DFT results

Calculations on calcium magnesium antimonide (CaMg2Sb2) (P-3m1) with r2SCAN+rVV10, averaged at 300 K yield an average effective mass of holes of 0.33 m_0.